Computed values

reaction Si3H8* → SiH3SiH2* + SiH3* on Si-terminated C54-TiSi2(111) precovered with 8.8 Si per nm², in-plane cell area 1.36 nm² by RPBE//rev-vdW-DF2 (remark: the reactant is unbound in this method, so this means little) -> activation barrier from the adsorbed reactant 1.05 eV
reaction Ru(dmbd)(CO)3* → Ru(CH3C(CH)C(CH2)CH3)(CO)3* + H* on Ru(10-15), dmbd: 2,3-dimethylbutadiene by RPBE//rev-vdW-DF2 (remark: it probably has a faster way to split) -> activation barrier from the adsorbed reactant 1.46 eV, energy of the transition state relative to the gas-phase reactant 0.07 eV
reaction AlCpCl* → AlCl* + (Cp)* on Al/Ir-terminated IrAl(110) by rev-vdW-DF2 (remark: this method missed its lab check) -> activation barrier from the adsorbed reactant 0.44 eV
decomposition of surface-bound MoOCl4 to surface-bound MoCl4 and O on Mo(110) with 8.0 coadsorbed Cl atoms per nm², in-plane cell area 1.12 nm² by rev-vdW-DF2 (remark: this method missed its lab check on clean surfaces' barriers; the layer rearranges into a higher form than its reference, and a lower one may exist; an adsorbed state may be short-lived) -> activation barrier from the adsorbed reactant 0.46 eV
breakdown of CCHCHCCCH2CH2CO already adsorbed on iridium (211) into CH2CH2CCCHCHC* and CO* by optB88-vdW//rev-vdW-DF2 (remark: the same calculation in rev-vdW-DF2 missed its lab check) -> activation barrier from the adsorbed reactant 0.77 eV
CO* -> C* + O* on Si-terminated NbSi2(10-12) by rev-vdW-DF2 (remark: this method missed its lab check) -> activation barrier from the adsorbed reactant 1.04 eV, energy of the transition state relative to the gas-phase reactant -0.37 eV
the reaction Ir(CH2CHCH2)(CO)3* → Ir(CH2CCH2)(CO)3* + H* on Si-terminated IrSi(011) (axes b < a < c) by r²SCAN+rVV10//rev-vdW-DF2 (remark: the same calculation in rev-vdW-DF2 missed its lab check) -> activation barrier from the adsorbed reactant 1.55 eV, energy of the transition state relative to the gas-phase reactant -1.98 eV
decomposition of surface-bound CF3CHO to surface-bound CF3CO and hydrogen adatom on Rh(211) by rev-vdW-DF2 (remark: this method missed its lab check) -> activation barrier from the adsorbed reactant 0.29 eV, energy of the transition state relative to the gas-phase reactant -1.27 eV
reaction AlH3(N(CH3)3)* → AlH2(N(CH3)3)* + H* on Al-terminated RuAl(100) precovered with 1.9 tmm per nm², 1.07 nm² cell, tmm: trimethylenemethane by r²SCAN+rVV10//rev-vdW-DF2 (remark: the same calculation in rev-vdW-DF2 missed its lab check on clean surfaces' barriers) -> activation barrier from the adsorbed reactant 1.02 eV, energy of the transition state relative to the gas-phase reactant -1.33 eV, energy of the transition state less that on the clean surface, both relative to the gas -0.01 eV
CH3C(C)O* -> CH3CC* + O* on RhSi(011) with the MnP structure, Si-terminated, in the b < a < c setting by r²SCAN+rVV10//rev-vdW-DF2 (remark: the same calculation in rev-vdW-DF2 missed its lab check) -> activation barrier from the adsorbed reactant 1.67 eV
splitting of surface-bound (CH3)3CN into surface-bound CH3C(CH2)(CH3)N and one hydrogen adatom on the molybdenum/silicon-terminated (110) face of tetragonal MoSi2 by RPBE//rev-vdW-DF2 -> activation barrier from the adsorbed reactant 1.27 eV
surface reaction AlHCl2* → AlCl2* + H* on the Al-terminated γ-TiAl(110) surface by r²SCAN+rVV10//rev-vdW-DF2 (remark: the same calculation in rev-vdW-DF2 missed its lab check; the slab's lower magnetic state isn't used) -> activation barrier from the adsorbed reactant 0.15 eV, energy of the transition state relative to the gas-phase reactant -2.02 eV
the reaction cyclo[CH(SiH2)CHCHCHCH]* → cyclo[CH(SiH)CHCHCHCH]* + H* on Co/Si-terminated CoSi(100) by r²SCAN+rVV10//rev-vdW-DF2 (remark: the same calculation in rev-vdW-DF2 missed its lab check; the slab's lower magnetic state isn't used; the top lies below the separated reactants or products) -> activation barrier from the adsorbed reactant 0.32 eV
decomposition of surface-bound CH3N(CH3)CHO to surface-bound CH3N(CH3)CO and hydrogen adatom on Cu(111) by RPBE//rev-vdW-DF2 (remark: the reactant is unbound in this method, so this means little) -> activation barrier from the adsorbed reactant 1.25 eV
H2O2(a) → 2 OH(a) over Ni(111) by rev-vdW-DF2 (remark: this method missed its lab check; the saddle is mainly another motion than the bond's breaking) -> activation barrier from the adsorbed reactant 0.05 eV, energy of the transition state relative to the gas-phase reactant -0.51 eV
Al(CH3CH(CH3)O)Cl2* → Al(CH3CH(CH3)O)Cl* + Cl* on the Al-terminated Al3Ti(110) surface by rev-vdW-DF2 (remark: this method missed its lab check; the top lies below the separated reactants or products) -> activation barrier from the adsorbed reactant 0.27 eV, energy of the transition state relative to the gas-phase reactant -2.40 eV
the reaction MoO(NH)(OH)Cl* → MoO(NH)Cl* + OH* on Mo/N-terminated β-Mo2N(001) by optB88-vdW//rev-vdW-DF2 (remark: the same calculation in rev-vdW-DF2 missed its lab check) -> activation barrier from the adsorbed reactant 0.95 eV
CH3CH2CH2C(a) → CH3CH2CHC(a) + H(a) on TiN(100)-N/Ti by r²SCAN+rVV10//rev-vdW-DF2 (remark: the same calculation in rev-vdW-DF2 missed its lab check) -> activation barrier from the adsorbed reactant 0.96 eV
reaction CoCp(CO)2* → Co(cyclo[CCHCHCHCH])(CO)2* + H* on Co(0001) by r²SCAN+rVV10//rev-vdW-DF2 (remark: the same calculation in rev-vdW-DF2 missed its lab check; its magnetic state may differ from rev-vdW-DF2's; a lower path, on which other bonds change too, may exist) -> activation barrier from the adsorbed reactant 0.93 eV, energy of the transition state relative to the gas-phase reactant -1.78 eV
surface reaction cyclo[CH(SiCl3)CHCHCHCH]* → (C5H5)* + SiCl3* over the Co/Si-terminated (110) plane of CoSi2 by RPBE//rev-vdW-DF2 -> activation barrier from the adsorbed reactant 1.79 eV, energy of the transition state relative to the gas-phase reactant 1.80 eV
the reaction Ru(PF3)2* → Ru(PF3)* + PF3* on Ru/Si-terminated CsCl-type RuSi(110) by RPBE//rev-vdW-DF2 (remark: an earlier saddle may be higher) -> activation barrier from the adsorbed reactant 1.26 eV
AlClI2(a) → AlI2(a) + Cl(a) on CoAl(110)-Al/Co by rev-vdW-DF2 (remark: this method missed its lab check; an adsorbate has partly split) -> activation barrier from the adsorbed reactant 1.04 eV
SiH3N(CH3)2(ads) → SiH2N(CH3)2(ads) + H(ads) on HfSi(210) (Si termination, b < c < a setting) by optB88-vdW//rev-vdW-DF2 (remark: the same calculation in rev-vdW-DF2 missed its lab check) -> activation barrier from the adsorbed reactant 0.12 eV, energy of the transition state relative to the gas-phase reactant -1.65 eV
surface reaction SiBr2CH3_ads → CH3_ads + SiBr2_ads on Mo3Si(110), Si termination by optB88-vdW//rev-vdW-DF2 (remark: the same calculation in rev-vdW-DF2 missed its lab check) -> activation barrier from the adsorbed reactant 1.32 eV